DFT results

crystal  case  theory  remark  thermochemical threshold energy at 0 K [eV]
gas-phase dissociative ionization e⁻ + C6H5I → Ph + I⁺ + 2 e⁻  parent molecule: iodobenzene  B2GP-PLYP-D3(BJ)//ωB97X-D3(BJ)  this method's mean absolute error is over its lab check's limit  13.17
dissociative electron attachment to gas-phase IrF<sub>5</sub> yielding IrF<sub>4</sub>⁻ + F  -  r2SCAN-D4//ωB97X-D3(BJ)  not checked against measurements  -1.64
gas-phase ion-pair formation e⁻ + SeCl(OEt) → Se(OEt)⁺ + Cl⁻ + e⁻  -  B2GP-PLYP-D3(BJ)//ωB97X-D3(BJ)  not checked against measurements  7.54
ion-pair production in the gas phase (e + IrCl(CO)<sub>3</sub> → Ir(CO)<sub>3</sub>⁺ + Cl⁻ + e)  -  PBE0-D3(BJ)//ωB97X-D3(BJ)  not checked against measurements  8.18
electron-impact cracking of SnH(CF<sub>3</sub>) gas to Sn(CF<sub>3</sub>)⁺ + H + 2e⁻  -  CCSD(T)//ωB97X-D3(BJ)  not checked against measurements  10.32
gas-phase dissociative ionization e⁻ + TiCp(OMe) → TiCp + OCH3⁺ (rearranged) + 2 e⁻  -  PBE0-D3(BJ)//ωB97X-D3(BJ)  not checked against measurements; a ground state's spin is unsure  12.20
dissociative electron attachment to gas-phase P(OH) giving P⁻ + OH  -  ωB97M-V//ωB97X-D3(BJ)  not checked against measurements  3.04
the gas-phase dissociative electron attachment e⁻ + Si(SiMe3)Cl2 → Si(SiMe3)Cl + Cl⁻  -  r2SCAN-D4//ωB97X-D3(BJ)  not checked against measurements  0.49
the gas-phase dissociative electron attachment e⁻ + SnMe3Et → SnMe2Et + CH3⁻  -  PBE0-D3(BJ)//ωB97X-D3(BJ)  not checked against measurements  2.96
gas-phase EI fragmentation pathway RuI<sub>2</sub>(CO)<sub>2</sub> + e⁻ → [RuI<sub>2</sub>(CO)]⁺ + CO + 2e⁻  -  CCSD(T)//ωB97X-D3(BJ)  not checked against measurements; a ground state's spin is unsure  10.26
the gas-phase dissociative electron attachment e⁻ + C2F5 → CF3CF⁻ + F  parent molecule: pentafluoroethyl radical  CCSD(T)//ωB97X-D3(BJ)  not checked against measurements  2.91
the gas-phase dissociative electron attachment e⁻ + AlF2(NH2) → AlF2 + NH2⁻  -  PBE0-D3(BJ)//ωB97X-D3(BJ)  not checked against measurements  3.86
ion-pair production in the gas phase (e + Ta(O)H → TaO⁺ + H⁻ + e)  -  ωB97M-V//ωB97X-D3(BJ)  not checked against measurements; a ground state's spin is unsure  9.76
gas-phase dissociative electron attachment e⁻ + SiH3(NsBu2) → SiH2(NsBu2)⁻ + H  -  PBE0-D3(BJ)//ωB97X-D3(BJ)  not checked against measurements  2.48
gas-phase EI fragmentation pathway LaOF + e⁻ → LaO + F⁺ + 2e⁻  -  CCSD(T)//ωB97X-D3(BJ)  not checked against measurements  23.36
gas-phase dissociative ionization e⁻ + SiMe2(SH) → SiMe2 + SH⁺ + 2 e⁻  -  CCSD(T)//ωB97X-D3(BJ)  not checked against measurements  13.15
dissociative electron attachment to gas-phase InCl<sub>3</sub>(AsH<sub>3</sub>) yielding InCl<sub>2</sub>(AsH<sub>3</sub>)⁻ + Cl  -  r2SCAN-D4//ωB97X-D3(BJ)  not checked against measurements  0.81
gas-phase reaction e + Rh(O<sub>2</sub>CH)<sub>3</sub> → Rh(O<sub>2</sub>CH)<sub>2</sub> + O<sub>2</sub>CH⁺ + 2e with rearrangement of the cation  -  r2SCAN-D4//ωB97X-D3(BJ)  not checked against measurements  10.89
gas-phase dissociative ionization e⁻ + GaMe3(PMe3) → GaMe3 + PMe3⁺ + 2 e⁻  -  ωB97M-V//ωB97X-D3(BJ)  not checked against measurements  8.50
gas-phase dissociative ionization e⁻ + SiMe3(NHtBu) → SiMe2(NHtBu) + CH3⁺ + 2 e⁻  -  B2GP-PLYP-D3(BJ)//ωB97X-D3(BJ)  not checked against measurements  13.56
gas-phase ion-pair formation e⁻ + BBr3(thf) → BBr2(thf)⁺ + Br⁻ + e⁻  thf: tetrahydrofuran  r2SCAN-D4//ωB97X-D3(BJ)  not checked against measurements  5.76
the gas-phase dissociative ionization e⁻ + ZrF4(OH2) → ZrF4 + H2O⁺ + 2 e⁻  -  PBE0-D3(BJ)//ωB97X-D3(BJ)  not checked against measurements  13.05
dissociative electron attachment to gas-phase NiBr<sub>2</sub> yielding NiBr⁻ + Br  -  CCSD(T)//ωB97X-D3(BJ)  not checked against measurements; a ground state's spin is unsure  1.85
gas-phase dissociative electron attachment e⁻ + EtCHO → CH3CH2CO⁻ + H  parent molecule: propanal  r2SCAN-D4//ωB97X-D3(BJ)  not checked against measurements  3.37
polar dissociation of an isolated CrOF<sub>4</sub> molecule to CrF<sub>4</sub>⁻ and O⁺ by electron impact  -  B2GP-PLYP-D3(BJ)//ωB97X-D3(BJ)  not checked against measurements  13.57
gas-phase dissociative electron attachment e⁻ + BF3(OMe2) → BF3⁻ + Me2O  -  PBE0-D3(BJ)//ωB97X-D3(BJ)  not checked against measurements  0.98
gas-phase dissociative electron attachment e⁻ + InMe2(OSiMe3) → InMe2⁻ + OSiMe3  -  r2SCAN-D4//ωB97X-D3(BJ)  not checked against measurements  2.82
electron-impact cracking of SeHBr gas to SeH⁺ + Br + 2e⁻  -  ωB97M-V//ωB97X-D3(BJ)  not checked against measurements  11.77
gas-phase dissociative electron attachment e⁻ + B(O)Me → BO⁻ + CH3  -  PBE0-D3(BJ)//ωB97X-D3(BJ)  not checked against measurements  2.46
gas-phase dissociative electron attachment e⁻ + Mo(C4H6)(CO)2 → Mo(CO)2⁻ + 1,3-C4H6  ligand: butadiene  ωB97M-V//ωB97X-D3(BJ)  not checked against measurements  1.88
gas-phase dissociative electron attachment e⁻ + Ge(OEt) → Ge⁻ + OEt  -  CCSD(T)//ωB97X-D3(BJ)  not checked against measurements; a structure keeps a stray imaginary mode  2.44
gas-phase ion-pair formation e⁻ + Rh(MeCp)(C4H6) → Rh(MeCp)⁻ + 1,3-C4H6⁺ + e⁻  ligand: butadiene  PBE0-D3(BJ)//ωB97X-D3(BJ)  not checked against measurements; the double hybrid and the other functionals disagree  11.41